Calculations on a C atom (bonded to H, 2 C and Ru; one of 10 alike) of intact adsorbed RuCp2 on bare amorphous Al2O3 (coverage 0.90 per nm²) with r²SCAN+rVV10 (remark: one small patch, and a learned potential made the glass; a bond of the surface opens) yield a bond length C-H of 1.08 Å, a shortest bond length C-C of 1.42 Å, a longest bond length C-C of 1.43 Å, a bond length C-Ru of 2.21 Å and a height above the adsorbate-free surface's top heavy atom of 1.7 Å.
With r²SCAN+rVV10, we obtain for a C atom (bonded to H, 2 C and Al; one of 3 alike) of intact adsorbed Al(iPr)3 on (101) surface of α-cristobalite SiO2 with a single-silanol density of 4.9 nm⁻² (θ = 0.61 nm⁻²) a bond length C-H of 1.10 Å, a shortest bond length C-C of 1.53 Å, a longest bond length C-C of 1.54 Å, a bond length C-Al of 1.99 Å and a height above the adsorbate-free surface's top heavy atom of 2.9 Å.
With r²SCAN+rVV10, we obtain for a C atom (in CH3; bonded to 3 H, and to 3 Rh of the surface) of the adsorbed product of the step NMe2* → NMe* + CH3* (earlier: NMe2 is adsorbed alone) on clean Rh(111) (θ = 1.01 nm⁻²) (remark: the product may have lower forms) a bond length C-H of 1.11 Å, a shortest bond length C-Rh (to the surface) of 2.24 Å, a longest bond length C-Rh (to the surface) of 2.28 Å and a height above the adsorbate-free surface's top heavy atom of 1.7 Å.
With r²SCAN+rVV10, we obtain for a C atom (in a molecule with no bond to the surface; bonded to 3 H and C; one of 8 alike) of intact adsorbed Hf(NEt2)4 on β-Si3N4(0001) with 6.0 NH2 and 6.0 NH per nm² (coverage 0.67 per nm²) a bond length C-H of 1.09 Å, a bond length C-C of 1.53 Å and a height above the adsorbate-free surface's top heavy atom of 3.2 Å.
Calculations on a C atom (in C2H6Ga; bonded to 3 H and Ga; one of 2 alike) of reacted GaMe3 (split into C2H6BrGa (with Br from the slab, with no bond to the surface) and CH3 (on Si)) on bromine-passivated Si(100)-2×1 surface with a single Br on every dimer atom (θ = 0.85 nm⁻²) with r²SCAN+rVV10 (remark: other products may be lower) yield a bond length C-H of 1.09 Å, a bond length C-Ga of 1.94 Å and a height above the adsorbate-free surface's top heavy atom of 3.0 Å.
With r²SCAN+rVV10, we obtain for a C atom (in C3H9Si; bonded to 3 H and Si; one of 3 alike) of the adsorbed product of the step SiMe3(NMe2) → SiMe3* + NMe2* on W(110)-(2×1) with 0.5 ML of O in threefold hollow sites (θ = 0.88 nm⁻²) (remark: the product may have lower forms) a bond length C-H of 1.09 Å, a bond length C-Si of 1.86 Å and a height above the adsorbate-free surface's top heavy atom of 2.7 Å.
Calculations on a C atom (bonded to 2 H and C, and to Ga of the surface) of intact adsorbed C2H4 on clean (10-10)-oriented GaN surface (θ = 1.01 nm⁻²) with r²SCAN+rVV10 yield a bond length C-H of 1.09 Å, a bond length C-C of 1.54 Å, a bond length C-Ga (to the surface) of 1.98 Å and a height above the adsorbate-free surface's top heavy atom of 2.0 Å.
With r²SCAN+rVV10, we obtain for a C atom (bonded to 2 H, N and C; C-N 1.46 Å, C-C 1.52 Å) of intact adsorbed Zr(NEtMe)4 on clean Ir(111) (θ = 0.63 nm⁻²) a bond length C-H of 1.10 Å and a height above the adsorbate-free surface's top heavy atom of 3.4 Å.
Calculations on a C atom (in C2H5; bonded to 3 H and C) of reacted GaEt3 (split into C4H10ClGa (with Cl from the slab, on Cl) and C2H5 (on Ge)) on Si0.5Ge0.5(100)-(2×1) with the dangling bond of every dimer atom saturated by one Cl (θ = 0.82 nm⁻²) with r²SCAN+rVV10 (remark: one random arrangement of the alloy; other products may be lower) yield a bond length C-H of 1.09 Å, a bond length C-C of 1.52 Å and a height above the adsorbate-free surface's top heavy atom of 0.9 Å.
With r²SCAN+rVV10, we obtain for a C atom (in C2H3O2; bonded to 3 H and C) of reacted acetic acid (split into C2H3O2 (on Y) and H (on O)) on fluorinated bixbyite-type Y2O3(111) with 3.1 F atoms/nm² in bridge sites (θ = 0.52 nm⁻²) (remark: other products may be lower) a bond length C-H of 1.09 Å, a bond length C-C of 1.50 Å and a height above the adsorbate-free surface's top heavy atom of 2.5 Å.
Calculations on a C atom (in C4H10Ga; bonded to 2 H, C and Ga; C-C 1.53 Å, C-Ga 1.99 Å) of the adsorbed product of the step O-H* + GaEt3 → O-GaEt2* + C2H6 on hydroxylated β-Ga2O3(010) (5.8 terminal OH/nm², 5.8 bridging OH/nm²) (θ = 0.73 nm⁻²) with r²SCAN+rVV10 (remark: the product may have lower forms) yield a bond length C-H of 1.10 Å and a height above the adsorbate-free surface's top heavy atom of 1.5 Å.
Calculations on a C atom (bonded to H and 2 C, and to Al of the surface) of intact adsorbed CoCp(CO)2 on bare Al(111) (coverage 0.91 per nm²) with r²SCAN+rVV10 (remark: partly dissociated, with a bond stretched by over 18%) yield a bond length C-H of 1.09 Å, a shortest bond length C-C of 1.46 Å, a longest bond length C-C of 1.48 Å, a bond length C-Al (to the surface) of 2.09 Å and a height above the adsorbate-free surface's top heavy atom of 2.5 Å.
Calculations on a C atom (bonded to H and 2 O, and to O of the surface) of intact adsorbed HCOOH on adsorbate-free In2O3(111) in the bixbyite structure (θ = 0.56 nm⁻²) with r²SCAN+rVV10 (remark: at best metastable, as a reacted form is lower; a bond of the surface opens) yield a bond length C-H of 1.10 Å, a shortest bond length C-O of 1.41 Å, a longest bond length C-O of 1.43 Å, a bond length C-O (to the surface) of 1.36 Å and a height above the adsorbate-free surface's top heavy atom of 1.3 Å.
Calculations on a C atom (in a molecule with no bond to the surface; bonded to H and 2 C; one of 6 alike) of intact adsorbed benzene on clean Cu(111) (θ = 1.14 nm⁻²) with r²SCAN+rVV10 yield a bond length C-H of 1.08 Å, a bond length C-C of 1.40 Å and a height above the adsorbate-free surface's top heavy atom of 2.7 Å.
With r²SCAN+rVV10, we obtain for a C atom (in C2H5S; bonded to 2 H, C and S) of reacted EtSH (split into C2H5S (on Zn) and H (on O)) on pristine (10-10)-oriented slab of wurtzite-phase ZnO (θ = 0.75 nm⁻²) (remark: other products may be lower) a bond length C-H of 1.09 Å, a bond length C-C of 1.52 Å, a bond length C-S of 1.83 Å and a height above the adsorbate-free surface's top heavy atom of 3.1 Å.
Calculations on a C atom (in C16H41HfN4, which has no bond to the surface; bonded to 3 H and C; one of 8 alike) of reacted Hf(NEt2)4 (turned into C16H41HfN4 (with H from the slab, with no bond to the surface)) on H/Ru(0001) (1 ML, fcc hollow) (θ = 0.63 nm⁻²) with r²SCAN+rVV10 (remark: other products may be lower) yield a bond length C-H of 1.09 Å, a bond length C-C of 1.52 Å and a height above the adsorbate-free surface's top heavy atom of 4.0 Å.